Simulation summary

| crystal | space group | system | method | remark | result | lab value |
|---|---|---|---|---|---|---|
| HfZrSnS2Te3Se | Cm | - | HSE06+D3(BJ) | - | calculated band gap 0.00 eV | - |
| Mn4ZrTiSe8 | P-1 | - | HSE06 | - | net moment 1.43 μB/atom | - |
| ordered In0.25Ga0.75P0.75Sb0.25 | Pm | - | r2SCAN | - | elastic Debye temperature 342.6 K | - |
| Ga4HgSb4Te | R3m | - | HSE06 | - | calculated smallest direct gap 0.458 eV | - |
| As2BiSbY4 | P2/m | - | BEEF-vdW | - | density of states within about 0.4 eV of the Fermi level 0.175 states/eV per atom | - |
| HfRh6Ge3P | P-6m2 | Sn substituting for Ge, 1 in 9 | HSE06 | - | density of states within about 0.4 eV of the Fermi level 0.323 states/eV per atom | - |
| Rh3TaTi2 | P4/mmm | (110) facet, 4.1 Å film | r2SCAN | - | surface energy 2.20 J/m2 | - |
| AuRbTe3U | Cmcm | - | PBEsol | - | energy of formation -0.62 eV/atom | - |
| NbW6Mo5 | Immm | - | PET-OMAD-S (machine-learned potential) | without LO-TO splitting | top optical phonon 254 cm-1 | - |
| strontium metatantalate (SrTa2O6) | C2/m | (010) facet, 5.8 Å film | HSE06 | - | electron affinity 1.88 eV | - |
| Sr3CaZr4O12 | Pm | - | r2SCAN | - | volume 13.7 Å³/atom | - |
| L21 AlCo2Zr | - | Sc replacing Zr (Sc_Zr), 1 in 8 | LDA | - | density of states within about 0.4 eV of the Fermi level 0.693 states/eV per atom; spin polarisation near the Fermi level 13.62 %; net spin moment of the cell 4.561 μB; largest spin moment on one atom 0.318 μB | - |
| Ga5Al3As8 | R3m | Pb substituting for Al (site 2 of 3), 1 in 9 | r2SCAN+rVV10 | doubtful | net spin moment of the cell 0.266 μB; largest spin moment on one atom 0.030 μB | - |
| Co2Ge3 | C2/c | (010) facet, 9.9 Å film | r2SCAN | - | work function 4.58 eV | - |
| ordered In0.5Ga0.25Al0.25P | I-42m | Si replacing Al (Si_Al), 1 in 4 | HSE06 | - | calculated widest gap near the Fermi level 1.767 eV; calculated gap between filled and empty levels 0.000 eV | undoped In0.5Ga0.25Al0.25P (alloy, F-43m): band gap = 2.25 eV (disordered alloy, at direct-indirect crossover composition) |
| Ba2CaSr6 | C2/m | (100) facet, 18.7 Å film | r2SCAN | - | surface energy 0.43 J/m2 | - |
| ordered Al2CS0.5Se0.5 | I-4 | Cl replacing Se (Cl_Se), 1 in 8 | r2SCAN | - | lattice constant a 5.097 Å; lattice constant c 9.723 Å; mean distance from the doped site to its 4 nearest neighbours 2.571 Å; change in volume per atom -0.248 % | - |
| Se2TeZn3 | Cc | (010) facet, 12.3 Å film | LDA | - | calculated smallest direct gap 1.448 eV | - |
| scheelite-type strontium molybdate | - | - | HSE06 | - | calculated widest gap near the Fermi level 5.219 eV; calculated gap between filled and empty levels 5.219 eV | - |
| V2ZnN | R-3m | (11-20) surface, 7.1 Å film | optB88-vdW | - | work function 3.60 eV | - |
| AsCoNb4 | P4/mcc | (101) facet, 7.8 Å film | PBEsol | - | work function 4.16 eV | - |
| indium disilicate (In2Si2O7) | C2/m | W replacing Si (W_Si), 25% W | r2SCAN | doubtful | largest spin moment on one atom 0.867 μB | - |
| Rh8W | I4/mmm | (100) facet, 8.1 Å film | r2SCAN | - | mean distance to the nearest neighbour 2.588 Å; distance between the film's outermost nuclei 6.575 Å; shortest distance between two atoms 2.544 Å | - |
| Hf2N2Se | P63/mmc | Ge replacing N (Ge_N), 1 in 16 | rev-vdW-DF2 | - | calculated gap between filled and empty levels 0.000 eV | - |